compound  system  functional  remark  result
glassy Al2HfO5  Cu interstitial, arithmetic mean over sites  HSE06  this method failed its lab check; a learned potential made the glass; only 2 of 6 sites gave a value  effective electron–electron correlation energy U (charge state +2) 2.64 eV
glassy Si4N2O5  Cl interstitial, arithmetic mean over sites  HSE06  this method failed its lab check in oxides; a learned potential made the glass; HSE06 spreads holes too much in silica  effective electron–electron correlation energy U (charge state 0) 0.41 eV